First-principles data

Crystal & Symmetry & Theory & Result \\
\hline
ZnGa2O4 & R3m & r²SCAN & atomic volume 10 A^3/atom \\
LiZnSbS$_{4}$ & I$\bar{4}$ & HSE & calculated E$_{g}$ (direct) 2.93 eV \\